{"compound": "NiHf8Te6", "space_group": "Pmmn, orthorhombic", "method": "r2SCAN", "remark": "metallic, and in good metals electrons carry most of the heat", "bulk-to-shear modulus ratio": 1.64, "speed of longitudinal sound waves [km/s]": 3.45, "transverse elastic wave velocity v_t [km/s]": 2.00, "Debye sound velocity v_D [km/s]": 2.22, "Debye temp. [K]": 226, "minimum lattice thermal conductivity [W/(m·K)]": 0.49}
{"compound": "Sr2Au3ZnIn4", "space_group": "P-4m2", "method": "r2SCAN", "abs. cross section per particle volume (small sphere in water, 400–700 nm) [μm²/μm³]": 26, "abs. cross section per particle volume (small sphere in water, 700–1350 nm) [μm²/μm³]": 5.5}